r2SCAN+rVV10 predicts that Rb3Sr2UTe6 (C2/m) has a mean Bader basin volume (Rb) of 30.5 Å³, a mean Bader basin volume (Sr) of 20.8 Å³, a mean Bader basin volume (U) of 22.2 Å³ and a mean Bader basin volume (Te) of 53.8 Å³.